First-principles data

r2SCAN+rVV10 predicts that cubic K2PtCl6 (110) covered by cubic AlP (110) has a work of separation (WoS) of 0.58 J m-2, a d<sub>min</sub> (film–substrate) of 2.10 Å and an interface dipole potential of -0.67 eV.